[r2SCAN] K3YbO6H6 [No. 15]: compression modulus = 29 GPa
[r2SCAN+rVV10] B5AsP4 [No. 82]: compression modulus = 166 GPa
[r2SCAN] Ga9Ge2BiAs6 [No. 44]: compression modulus = 64 GPa
[r2SCAN] Sc2Hf2C3N [R-3m]: compression modulus = 210 GPa
[PBEsol] Mo2GaN [P63/mmc]: compression modulus = 238 GPa
[r2SCAN] Sc2Nb2AlC2Cl [P63/mmc]: compression modulus = 137 GPa
[r2SCAN] SnAl4Te4 [No. 82]: compression modulus = 33 GPa
[r2SCAN] Sc19CsC14 [No. 87]: compression modulus = 108 GPa
[r2SCAN+rVV10] B9C2N9 [No. 1]: compression modulus = 147 GPa
[r2SCAN] Tl2GeO3 [Cmc21]: compression modulus = 19 GPa
[r2SCAN] Ti4ErGd3O14 [No. 166]: compression modulus = 204 GPa
[r2SCAN] Ga16Ni7Hf6 [No. 225]: compression modulus = 144 GPa
[r2SCAN] Nb5Ge3B [No. 193]: compression modulus = 199 GPa
[r2SCAN+rVV10] MoTlS2 [No. 194]: compression modulus = 57 GPa
[r2SCAN+rVV10] ScZr5ZnSb [Immm]: compression modulus = 100 GPa
[r2SCAN+rVV10] Ti4AlGe2AsO16 [No. 51]: compression modulus = 236 GPa
[r2SCAN+rVV10] Zn2Pt2LaBa2NaC12 [No. 164]: compression modulus = 113 GPa
[r2SCAN+rVV10] In4GeTe3Se [Pa-3]: compression modulus = 32 GPa
[r2SCAN+rVV10] Bi4Sn2AlTi9Cs [No. 187]: compression modulus = 39 GPa
[r2SCAN] Mo6C5 [No. 194]: compression modulus = 337 GPa
[r2SCAN+rVV10] SnMgLi2Se4 [No. 31]: compression modulus = 35 GPa
[r2SCAN] Sc2CdS4 [No. 227]: compression modulus = 77 GPa
[r2SCAN] Pt8K2Rb [No. 194]: compression modulus = 122 GPa
[r2SCAN+rVV10] Bi2InZnCs2 [No. 156]: compression modulus = 22 GPa